First-principles data

compound, space group, system, method, remark, result, expt.
MnCo2Al, Fm-3m, "Cu substituting for Co, 1 in 16", DFT-PBEsol, -, density of states within about 0.4 eV of the Fermi level 0.597 states/eV per atom; spin polarisation near the Fermi level 52.97 %; net spin moment of the cell 33.85 μB; largest spin moment on one atom 2.702 μB, -
CaPdNiP2, -, "(100) film, about 8 Å thick, with La for the outermost Ca", HISS+SOC, -, work function 3.6 eV, -
Ca3Al4Sn2, No. 157, -, hybrid DFT (HSE06), -, density of states within about 0.4 eV of the Fermi level 0.282 states/eV per atom, -
Al2O3, P21/c, "(010) surface, 12.0 Å film", mBEEF, doubtful: it includes the strain energy of another functional's geometry, surface energy 1.2 J/m2, Al2O3 (phase not stated): mean surface energy = 0.905 J/m² (polycrystal)
BaSiTe3, P-1, "(001) surface, 7.9 Å film", HSE12, -, calculated band gap 2.2 eV, -
ordered K0.2Na0.8I(100) surface, No. 71, 9.2 Å thick film, hybrid DFT (HSE06), -, surface energy 0.2 J/m2, -
ordered Rb2Cd0.5Zn0.5Sn, No. 12, "Ag_{Zn} defect, 1 out of 4", r2SCAN+D3(BJ)-ATM, "doubtful: the moment doesn't fit the electron count, so bands are partly filled on this k-mesh", net spin moment of the cell 0.781 μB; largest spin moment on one atom 0.128 μB, -
Y5Cu4Al, No. 123, -, PET-OMat-S (machine-learned potential), -, formation energy -0.3 eV/atom, -
Ta2Mo2C3, C2/m, "(010) surface, 4.6 Å film", hybrid DFT (HSE06), -, calculated band gap 0.0 eV, -
ordered Sr0.25Ca0.75O, No. 221, "Y_{Sr} defect, 1 out of 8", r2SCAN+D3(BJ), -, calculated widest gap near the Fermi level 3.831 eV; calculated gap between filled and empty levels 0.000 eV, -
Ca2LaNbO6, R3, "Hf substituting for Nb, 1 in 4", rev-vdW-DF2, -, net spin moment of the cell 0.999 μB; largest spin moment on one atom 0.134 μB, -
Ti4Nb4Mo7Pb, No. 74, two solute atoms far from each other, DFT-PBEsol, doubtful, interaction energy of the pair (negative for attraction) 0.448 eV, -
InB5P3As3, No. 8, -, DFT (r2SCAN), -, density of states within about 0.4 eV of the Fermi level 0.109 states/eV per atom, -
beta-strontium cyanamide(11-20) surface, -, 7.9 Å thick film, SG4, -, ionization energy 4.0 eV, -
SrRu2GeAs(100) surface, No. 107, 8.5 Å thick film, DFT (r2SCAN), -, surface energy 1.6 J/m2, -
Pb5S4Se, I4/m, "(110) surface, 13.3 Å film", AM05, doubtful: it includes the strain energy of another functional's geometry, surface energy 0.3 J/m2, -
MgYAuCu, -, "(110)-oriented film, thickness ~7 Å, Li replacing the outermost Au atoms", DFT (r2SCAN), -, work function 3.0 eV, -
GeSiC(010) surface, No. 8, 8.3 Å thick film, hybrid DFT (HSE06), doubtful: it includes the strain energy of another functional's geometry, surface energy 1.4 J/m2, -
Y3Al2, No. 127, -, DFT-PBEsol, -, density of states within about 0.4 eV of the Fermi level 1.233 states/eV per atom, -
Rb4CdP2, No. 166, "Si_{P} defect, 1 out of 8", DD-RSH-CAM, -, net spin moment of the cell 1 μB; largest spin moment on one atom 0.199 μB, -
open-framework silicon (Si24), -, "Re_{Si} defect (site 2 of 3), 1 out of 36", DFT (r2SCAN), -, lattice constant a 3.824 Å; lattice constant b 10.71 Å; lattice constant c 12.76 Å; mean distance from the doped site to its 4 nearest neighbours 2.385 Å; change in volume per atom 0.328 %, -
WMoS3Se, -, sheet, hybrid DFT (HSE06), doubtful, electron affinity 3.6 eV, -
MgTaPd6, No. 123, -, rev-vdW-DF2, -, density of states within about 0.4 eV of the Fermi level 0.537 states/eV per atom, -
Nb5V(110) surface, No. 12, 6.1 Å thick film, DFT (LDA), doubtful: it includes the strain energy of another functional's geometry, surface energy 2.9 J/m2, -
Rb2NiF4, No. 139, -, N12, -, largest spin moment on one atom 1.533 μB, -
CaPtGe, No. 189, -, DFT-PBEsol, -, elastic constant C33 150.0 GPa; elastic constant C44 48.23 GPa; Poisson's ratio (Hill average) 0.331; longitudinal speed of sound in a polycrystal 4.060 km/s; transverse speed of sound in a polycrystal 2.039 km/s; elastic Debye temperature 255.0 K, -
Eu2Co3RuSi4, No. 21, -, DFT-PBEsol, -, bulk modulus 128 GPa, -
ordered Sc0.5In0.5N, No. 15, "Ge_{In} defect, 1 out of 8", DFT-PBEsol, -, calculated widest gap near the Fermi level 0.583 eV; calculated gap between filled and empty levels 0.000 eV, -
ordered In0.25Ga0.75Se, -, "V_{Ga}^0 defect (site 1 of 3) in a sheet, 32 atoms per supercell", DFT (LDA), doubtful, net spin moment of the cell 0.003 μB; largest spin moment on one atom 0.000 μB, -
FePd5Cu6(001) surface, No. 71, 17.2 Å thick film, DFT (r2SCAN), -, net magnetic moment 0.3 μB/atom, -
ScZr2As, No. 63, -, r2SCAN+SOC, -, density of states within about 0.4 eV of the Fermi level 0.814 states/eV per atom, -
CuIn5Se8, No. 5, "V_{In}^0 defect (site 2 of 4), 28 atoms per supercell", DFT-PBEsol, doubtful, net spin moment of the cell 0.498 μB; largest spin moment on one atom 0.085 μB, -